DFT results

cubic Cu3NaS2 (space group Fd-3m) by r²SCAN → calculated EP at the smallest direct gap 0.00 eV
ZnP2S3 (space group P-1) by r2SCAN+rVV10 → calculated EP at the smallest direct gap 2.84 eV
monoclinic CsBr4Cl (space group P2_1/m) by r2SCAN+rVV10 → calculated EP at the smallest direct gap 0.05 eV
vacancy-ordered double perovskite cesium hexachlorostannate by r2SCAN+rVV10 → calculated EP at the smallest direct gap 0.00 eV
rhombohedral RaGe2Br6 (space group R32) by r2SCAN+rVV10 → calculated EP at the smallest direct gap 8.90 eV, calculated absorption onset offset E_onset − Eg 0.04 eV
monoclinic cadmium tetraphosphide (space group P2_1/c) by r2SCAN+rVV10 → calculated EP at the smallest direct gap 0.74 eV
monoclinic Lu2Na2B2TeO10 (space group P2_1/c) by r²SCAN → calculated EP at the smallest direct gap 0.00 eV
hexagonal NbNaTe2 (space group P6_3/mmc), gap: HSE06, wavelength: 1064, thickness: 500 by r2SCAN+rVV10 → calculated EP at the smallest direct gap 1.83 eV
orthorhombic Ag3LiO2 (space group Ibam) by r²SCAN → calculated EP at the smallest direct gap 0.00 eV
orthorhombic germanium telluride (space group Pmc2_1) by r2SCAN+rVV10 → calculated EP at the smallest direct gap 5.73 eV, calculated absorption onset offset E_onset − Eg 0.19 eV
tetragonal In5K3Se8 (space group P422) by r2SCAN+rVV10 → calculated EP at the smallest direct gap 1.24 eV
MgGeAs2 (space group I-42d) by r²SCAN → calculated EP at the smallest direct gap 4.31 eV, calculated absorption onset offset E_onset − Eg 0.23 eV
α-PbO2-type SnO2 (space group Pbcn), gap: HSE06, wavelength: 589, thickness: 500 by r²SCAN → calculated EP at the smallest direct gap 0.65 eV
Tc5ZnGa3Si6 (space group P1), gap: G0W0, wavelength: 589, thickness: 500 by r²SCAN → calculated EP at the smallest direct gap 0.17 eV
tetragonal NbCuLi2S4 (space group P-42m) by r²SCAN → calculated EP at the smallest direct gap 0.38 eV
Cs3BAs2 (space group C2/c) by r2SCAN+rVV10 → calculated EP at the smallest direct gap 0.91 eV